Calculated properties

Te5O4F22 (I41/a) / r²SCAN / mass density 3.94 g/cm³ / energy above the convex hull of competing phases 1 meV per atom / atomization energy per atom 3.33 eV per atom
FeNi6Ge (Fm-3m, cubic) / r²SCAN / mass density 9.09 g/cm³ / energy above the convex hull of competing phases 30 meV per atom / atomization energy per atom 4.72 eV per atom / density of states at the Fermi level 0.62 per eV per atom
ZrOTe (P4/nmm, tetragonal) / r²SCAN+rVV10 / mass density 6.50 g/cm³ / energy above the convex hull of competing phases 23 meV per atom / atomization energy per atom 6.16 eV per atom
CuNbTe2 (P21/m, monoclinic) / rev-vdW-DF2 / mass density 7.64 g/cm³ / energy above the convex hull of competing phases 26 meV per atom / density of states at the Fermi level 0.35 per eV per atom
Zr3ZnB (Cmcm) / r²SCAN / mass density 6.27 g/cm³ / energy above the convex hull of competing phases 77 meV per atom / atomization energy per atom 5.31 eV per atom / density of states at the Fermi level 0.66 per eV per atom
Pr4Ge2I3 (P-3m1, trigonal) / rev-vdW-DF2 / mass density 5.98 g/cm³ / energy above the convex hull of competing phases 10 meV per atom / density of states at the Fermi level 0.31 per eV per atom
Ta5Mo4Fe (R-3m, rhombohedral) / r²SCAN / mass density 13.78 g/cm³ / energy above the convex hull of competing phases 34 meV per atom / atomization energy per atom 6.84 eV per atom / density of states at the Fermi level 0.55 per eV per atom
Ni2ZnB (C2/m) / r²SCAN / mass density 8.15 g/cm³ / energy above the convex hull of competing phases 1 meV per atom / atomization energy per atom 4.53 eV per atom / density of states at the Fermi level 0.34 per eV per atom
AgCuAl2Te4 (I-4, tetragonal) / r²SCAN+rVV10 / mass density 5.34 g/cm³ / energy above the convex hull of competing phases 7 meV per atom / atomization energy per atom 3.49 eV per atom
Tb2Te3 (Fddd) / HSE06 / mass density 6.55 g/cm³ / energy above the convex hull of competing phases -78 meV per atom
Pm5Ag3 (I4/mcm, tetragonal) / r²SCAN / mass density 7.83 g/cm³ / energy above the convex hull of competing phases 44 meV per atom / density of states at the Fermi level 0.95 per eV per atom
La3Ni3Zn (Cmcm) / r²SCAN / mass density 7.43 g/cm³ / energy above the convex hull of competing phases 0 meV per atom / atomization energy per atom 4.19 eV per atom / density of states at the Fermi level 0.74 per eV per atom
NaGeSbTe3 (P3m1, trigonal) / r²SCAN / mass density 5.49 g/cm³ / energy above the convex hull of competing phases 34 meV per atom / atomization energy per atom 2.74 eV per atom; vs measured: Ge0.5Na0.5Sb0.5Te1.5 (alloy, cubic, Fm-3m): density 5.64 g/cm³ (calculated from lattice parameters; quenched, metastable)
LaCoN3 (C2/m) / r²SCAN / mass density 5.07 g/cm³ / energy above the convex hull of competing phases 36 meV per atom / atomization energy per atom 5.21 eV per atom
Y2Al2Ge3 (C2/m, monoclinic) / r²SCAN / mass density 5.01 g/cm³ / energy above the convex hull of competing phases 16 meV per atom / atomization energy per atom 4.49 eV per atom / density of states at the Fermi level 0.55 per eV per atom
CsAsCl4 (P21, monoclinic) / r²SCAN+rVV10 / mass density 3.07 g/cm³ / energy above the convex hull of competing phases 58 meV per atom / atomization energy per atom 2.89 eV per atom
silver subfluoride (Ag2F) (P-3m1) / r²SCAN / mass density 8.77 g/cm³ / energy above the convex hull of competing phases -35 meV per atom / atomization energy per atom 3.05 eV per atom / density of states at the Fermi level 0.11 per eV per atom; vs measured: density 8.57 g/cm³
Mg2Zn3SeS4 (I-4m2, tetragonal) / r²SCAN / mass density 3.51 g/cm³ / energy above the convex hull of competing phases 41 meV per atom / atomization energy per atom 3.41 eV per atom
CaZrTi2O7 (P-1, triclinic) / r²SCAN / mass density 4.44 g/cm³ / energy above the convex hull of competing phases -6 meV per atom / atomization energy per atom 6.87 eV per atom
BeGeAsP (Cc) / r²SCAN / mass density 4.19 g/cm³ / energy above the convex hull of competing phases 3 meV per atom / atomization energy per atom 3.77 eV per atom
DyMoC2 (Pnma, orthorhombic) / PBEsol / mass density 9.28 g/cm³ / energy above the convex hull of competing phases 30 meV per atom / density of states at the Fermi level 0.38 per eV per atom
LaSbTe (P4/nmm, tetragonal) / r²SCAN+rVV10 / mass density 6.92 g/cm³ / energy above the convex hull of competing phases -91 meV per atom / atomization energy per atom 4.67 eV per atom / density of states at the Fermi level 0.23 per eV per atom
Mg3CdS4 (P-43m, cubic) / r²SCAN+rVV10 / mass density 2.82 g/cm³ / energy above the convex hull of competing phases 44 meV per atom / atomization energy per atom 3.81 eV per atom
Fe4Al3Si (I4/mmm, tetragonal) / r²SCAN / mass density 5.88 g/cm³ / energy above the convex hull of competing phases 73 meV per atom / atomization energy per atom 4.45 eV per atom / density of states at the Fermi level 0.67 per eV per atom